First-principles data

Q: What does PET-OMAD-S+D3(BJ) (machine-learned potential) give for ordered Sb$_{2}$Se$_{1.5}$Te$_{1.5}$ (C2/m)?
A: The bulk modulus K is 48 GPa.

Task: estimate the PBE result for Sb substituting for Cd (next to 3 Se and 1 Te) in Cd2SeTe (R3m) (1 in 14).
Answer: unit-cell parameter a 4.567 angstrom, c 22.18 angstrom, average distance from the dopant site to its 4 nearest neighbors 2.966 angstrom and per-atom volume change ΔV/V$_{0}$ 1.427 %

Q: What does PBE+D3(BJ) give for a sheet of In2SeS (R3m) (2 layers) (remark: doubtful)?
A: The E$_{vac}$ − E$_{CBM}$ is 4.48 eV.

Task: estimate the PW91 result for anatase-type zirconium(IV) oxide (001) (13.5 Å thick film).
Answer: IP 5.98 eV

Task: estimate the PBEsol result for corundum-type dititanium trioxide (10-11) (4.2 Å thick film).
Answer: IP 3.69 eV

Q: What does PET-OMat-S+D3(BJ) (machine-learned potential) give for ordered In$_{2}$S$_{1.5}$Te$_{1.5}$ (Cm)?
A: The ΔH$_{f}$ is -0.43 eV per atom.

Task: estimate the PBE result for O substituting for N in rock-salt TiN (Fm-3m) (12.5% O).
Answer: electronic density of states near the Fermi level (within about 0.4 eV) 0.393 states/eV per atom

Task: estimate the PBE+D3(BJ) result for a (110) film of indium monoantimonide (roughly 12 Å in thickness, outermost Sb sites occupied by P).
Answer: IP 4.64 eV

Q: What does PBE give for Ba$_{2}$HgBi$_{2}$ (Ibam)?
A: The electronic density of states near the Fermi level (within about 0.4 eV) is 0.240 states/eV per atom.

Task: estimate the r2SCAN+rVV10 result for HfSn$_{2}$SiO$_{8}$ (C2) (remark: doubtful: it includes the strain energy of another functional's geometry).
Answer: mixing enthalpy with respect to C2 HfSi$_{3}$O$_{8}$ and C2 HfSn$_{3}$O$_{8}$ 10.97 meV atom⁻¹

Task: estimate the HSE06@PBE result for Ag$_{2}$InAlSe$_{4}$ (100) (I-4) (12.0 Å thick film).
Answer: theoretical smallest valence-to-conduction band gap at the same k-point 1.452 eV

Q: What does SevenNet-l3i5 (machine-learned potential) give for ordered Sr$_{0.25}$Ca$_{0.75}$O (11-20) (R-3m) (3.4 Å thick film)?
A: The surface energy σ is 0.99 J/m^2.

Task: estimate the PBE result for Zn$_{4}$Sn$_{2}$SiGeO$_{12}$ (R3).
Answer: θ$_{D}$ from the mean sound velocity 568.3 K

Q: What does PBE give for the (100) surface of Ni2InSb (Pmn21) (7.7 Å film)?
A: The vacuum work function is 4.25 eV.

Q: What does PBE give for Ca$_{3}$Cu$_{2}$O$_{4}$Cl$_{2}$ (101) (I4/mmm) (7.6 Å thick film)?
A: The average distance from each atom to its closest neighbor is 2.209 angstrom, the film thickness measured between the outermost atomic centers is 7.463 angstrom and the min. internuclear distance is 1.907 angstrom.

Q: What does PBEsol give for the (110) surface of AgCuNiSn (F-43m) (8.9 Å film)?
A: The electronic density of states near the Fermi level (within about 0.2 eV) is 0.458 states/eV per atom.

Q: What does PBE give for Cr substituting for W in WSiC2 (R3m) (1 in 7)?
A: The unit-cell parameter a is 3.111 angstrom, the c is 16.71 angstrom, the average distance from the dopant site to its 4 nearest neighbors is 2.017 angstrom and the per-atom volume change ΔV/V$_{0}$ is -0.901 %.

Task: estimate the r2SCAN result for B1 sodium fluoride.
Answer: static dielectric constant ε$_{0}$ 4.7
In the lab, it shows a static permittivity of 5.08 (298 K, at 5 kHz).

Q: What does PBEsol give for Na3AgO (Pm-3m)?
A: The cell volume per atom is 19.4 Å³/atom.

Task: estimate the r2SCAN result for indium at the mercury position (site 1 of 4) in ordered HgSe$_{0.75}$Te$_{0.25}$ (P3m1) (site fraction 1/16).
Answer: unit-cell parameter a 4.468 angstrom, c 14.48 angstrom, average distance from the dopant site to its 4 nearest neighbors 2.760 angstrom and per-atom volume change ΔV/V$_{0}$ 0.810 %

Q: What does AM05 give for niobium at the tungsten position in WMoGe$_{2}$Si$_{2}$ (P4mm) (site fraction 1/4) (remark: doubtful: it includes the strain energy of another functional's geometry)?
A: The substitution energy E$_{sub}$ is -0.82 eV.

Task: estimate the optB88-vdW result for ordered W$_{0.5}$Mo$_{0.5}$Si$_{2}$ (100) (C2/m) (11.7 Å thick film).
Answer: electronic density of states near the Fermi level (within about 0.2 eV) 0.364 states/eV per atom

Q: What does PBEsol give for rock salt lead monotelluride (001) (Fm-3m) (16.1 Å thick film)?
A: The IP is 4.58 eV.
In experiments on PbTe (Fm-3m), the ionisation energy is 5 eV (photoemission threshold).

Task: estimate the PET-MAD-S 1.6 (machine-learned potential) result for Al$_{6}$P$_{2}$As$_{3}$Sb (Cm).
Answer: ΔH$_{f}$ -0.56 eV per atom

Task: estimate the PBE result for Al$_{4}$CoRu$_{3}$ (Im-3m) (remark: doubtful).
Answer: electronic density of states near the Fermi level (within about 0.4 eV) 0.697 states/eV per atom

Q: What does MS2 give for CdSbS$_{2}$Cl (001) (Pnma) (12.8 Å thick film)?
A: The IP is 5.62 eV.

Task: estimate the PBE result for CoPd (11-20) (R-3m) (5.4 Å thick film).
Answer: electronic density of states near the Fermi level (within about 0.2 eV) 1.284 states/eV per atom, spin polarization ratio near the Fermi energy -78.46 % and highest spin magnetic moment among all atomic sites 2.088 μ_B

Task: estimate the PBEsol result for a neutral tin-site vacancy in tetragonal rutile tin(IV) oxide ((001)-oriented, in-plane biaxial strain of +2%, supercell size 24 atoms).
Answer: net μ$_{spin}$ per cell 3.982 μ_B and highest spin magnetic moment among all atomic sites 0.532 μ_B

Q: What does PET-OMat-S (machine-learned potential) give for Ta2TiVSe8 (C2/m)?
A: The cell volume per atom is 22.1 Å³/atom.

Q: What does SCAN give for ordered Zn$_{0.25}$Cd$_{0.75}$O (P-43m) (remark: doubtful: it includes the strain energy of another functional's geometry)?
A: The mixing enthalpy with respect to F-43m ZnO and F-43m CdO is 11.86 meV atom⁻¹.

Q: What does PBEsol+D3(BJ) give for ordered Mg$_{0.75}$Zn$_{0.25}$O (010) (C2/m) (4.5 Å thick film)?
A: The IP is 3.98 eV.

Task: estimate the PBE result for a (0001) film of aluminium (roughly 7 Å in thickness, outermost Al sites occupied by Co) (remark: doubtful).
Answer: highest spin magnetic moment among all atomic sites 0.921 μ_B